DFT results

r2SCAN+U gives RhCoSr3O6 (C2/c) a mh at 14° to the (100) plane normal of 3.4 mₑ, a hole eff. mass (b direction) of 5.3 mₑ and a hole effective mass at 14° from the c axis of 8.0 mₑ.

r2SCAN+rVV10 predicts that trichlorosulfonium hexachloroantimonate (SbSCl9) (C2/m) has a hole eff. mass (b direction) of 1.8 mₑ, a m* of holes at 11° from the a-axis of 13 mₑ and a hole mass 11° off the ab-plane normal of 33 mₑ.